V2AlC in R3m, No. 160
functional: DFT-r2SCAN
unscreened free-carrier plasma energy ħω_p: 4.14 eV
minimum unscreened plasma energy over polarizations: 2.15 eV
ħω of the lowest plasmon: 13.45 eV
solar absorptance α_s (opaque): 48 %
daylight transmission at 10 nm thickness: 24 %
width of the energy range where the principal components of Re ε differ in sign: 0.00 eV

La2Ni2Cu3 in C2/m, No. 12
functional: DFT-r2SCAN
unscreened free-carrier plasma energy ħω_p: 3.28 eV
minimum unscreened plasma energy over polarizations: 2.27 eV
ħω of the lowest plasmon: 11.62 eV
localized surface plasmon resonance quality factor −ε_1/ε_2 at 633 nm: 0.10
solar absorptance α_s (opaque): 39 %
daylight transmission at 10 nm thickness: 25 %

Mg3CuSn in Pmma, No. 51
functional: DFT-r2SCAN
unscreened free-carrier plasma energy ħω_p: 6.58 eV
minimum unscreened plasma energy over polarizations: 5.49 eV
ħω of the lowest plasmon: 12.07 eV
localized surface plasmon resonance quality factor −ε_1/ε_2 at 633 nm: 0.97
solar absorptance α_s (opaque): 21 %
daylight transmission at 10 nm thickness: 16 %

Mg7Zn2In2 in C2/m, No. 12
functional: DFT-r2SCAN
unscreened free-carrier plasma energy ħω_p: 5.79 eV
minimum unscreened plasma energy over polarizations: 5.40 eV
ħω of the lowest plasmon: 11.34 eV
localized surface plasmon resonance quality factor −ε_1/ε_2 at 633 nm: 1.7
solar absorptance α_s (opaque): 15 %
daylight transmission at 10 nm thickness: 16 %

HfCoCuIn in F-43m, No. 216
functional: DFT-r2SCAN
unscreened free-carrier plasma energy ħω_p: 2.27 eV
ħω of the lowest plasmon: 14.01 eV
solar absorptance α_s (opaque): 46 %
daylight transmission at 10 nm thickness: 32 %
average interband ε₂ between 800 and 2500 nm: 40

Pd5Cu2Ga in Pbam
functional: DFT-r2SCAN
unscreened free-carrier plasma energy ħω_p: 4.40 eV
minimum unscreened plasma energy over polarizations: 4.00 eV
localized surface plasmon resonance quality factor −ε_1/ε_2 at 633 nm: 0.46
solar absorptance α_s (opaque): 34 %
daylight transmission at 10 nm thickness: 27 %
width of the energy range where the principal components of Re ε differ in sign: 0.00 eV

Mn6AlGe in P4/mmm
functional: DFT-r2SCAN
unscreened free-carrier plasma energy ħω_p: 3.47 eV
ħω of the lowest plasmon: 17.52 eV
solar absorptance α_s (opaque): 44 %
daylight transmission at 10 nm thickness: 24 %
average interband ε₂ between 800 and 2500 nm: 36

Ti2VIn in P4/mmm, No. 123
functional: DFT-r2SCAN
unscreened free-carrier plasma energy ħω_p: 2.63 eV
minimum unscreened plasma energy over polarizations: 1.15 eV
ħω of the lowest plasmon: 14.43 eV
solar absorptance α_s (opaque): 47 %
daylight transmission at 10 nm thickness: 18 %
width of the energy range where the principal components of Re ε differ in sign: 0.00 eV

Y8AsTe4Se3 in R-3m, No. 166
functional: r2SCAN+rVV10
unscreened free-carrier plasma energy ħω_p: 3.12 eV
minimum unscreened plasma energy over polarizations: 2.27 eV
ħω of the lowest plasmon: 16.31 eV
localized surface plasmon resonance quality factor −ε_1/ε_2 at 633 nm: 0.45
solar absorptance α_s (opaque): 50 %
daylight transmission at 10 nm thickness: 62 %

VRu2Be in P4/mmm, No. 123
functional: DFT-r2SCAN
unscreened free-carrier plasma energy ħω_p: 5.34 eV
minimum unscreened plasma energy over polarizations: 4.04 eV
ħω of the lowest plasmon: 14.64 eV
solar absorptance α_s (opaque): 39 %
daylight transmission at 10 nm thickness: 10 %
width of the energy range where the principal components of Re ε differ in sign: 0.00 eV

In3SnBi in C2/m
functional: r2SCAN+rVV10
unscreened free-carrier plasma energy ħω_p: 6.12 eV
minimum unscreened plasma energy over polarizations: 5.56 eV
ħω of the lowest plasmon: 11.79 eV
localized surface plasmon resonance quality factor −ε_1/ε_2 at 633 nm: 1.6
solar absorptance α_s (opaque): 15 %
daylight transmission at 10 nm thickness: 15 %

Rh3Ge2 in Cmcm, No. 63
functional: DFT-r2SCAN
unscreened free-carrier plasma energy ħω_p: 3.36 eV
minimum unscreened plasma energy over polarizations: 2.37 eV
ħω of the lowest plasmon: 21.29 eV
solar absorptance α_s (opaque): 44 %
daylight transmission at 10 nm thickness: 22 %
width of the energy range where the principal components of Re ε differ in sign: 0.00 eV

Pd3Au2B in Immm, No. 71
functional: DFT-r2SCAN
unscreened free-carrier plasma energy ħω_p: 5.71 eV
minimum unscreened plasma energy over polarizations: 5.43 eV
ħω of the lowest plasmon: 23.09 eV
localized surface plasmon resonance quality factor −ε_1/ε_2 at 633 nm: 0.40
solar absorptance α_s (opaque): 36 %
daylight transmission at 10 nm thickness: 33 %

YRh3C in Pm-3m
functional: DFT-r2SCAN
unscreened free-carrier plasma energy ħω_p: 1.97 eV
ħω of the lowest plasmon: 7.62 eV
solar absorptance α_s (opaque): 47 %
daylight transmission at 10 nm thickness: 15 %
average interband ε₂ between 800 and 2500 nm: 25

YbPt2Si in Pnma, No. 62
functional: DFT-r2SCAN
unscreened free-carrier plasma energy ħω_p: 1.79 eV
minimum unscreened plasma energy over polarizations: 1.33 eV
solar absorptance α_s (opaque): 46 %
daylight transmission at 10 nm thickness: 26 %
average interband ε₂ between 800 and 2500 nm: 34

Sr3Ag2Al4 in C2/m, No. 12
functional: DFT-r2SCAN
unscreened free-carrier plasma energy ħω_p: 3.23 eV
minimum unscreened plasma energy over polarizations: 2.29 eV
ħω of the lowest plasmon: 10.10 eV
localized surface plasmon resonance quality factor −ε_1/ε_2 at 633 nm: 0.48
solar absorptance α_s (opaque): 41 %
daylight transmission at 10 nm thickness: 37 %